Computed values

YbCd (Pm-3m) was studied in r2SCAN, where its √⟨u²⟩ per Cartesian component for Yb at 298 K equals 0.106 Å and its √⟨u²⟩ per Cartesian component for Cd at 298 K equals 0.123 Å.